With PBE0@PBE, we obtain for the (11-20) surface of YAlN2 (P3m1) (6.9 Å film) an IP of 5.09 eV.

With PET-OMat-S (machine-learned potential), we obtain for Ni<sub>2</sub>Cu<sub>3</sub> (#12) a lowest Γ-point phonon frequency excluding acoustic modes (imaginary reported as negative) of 172.2 1/cm.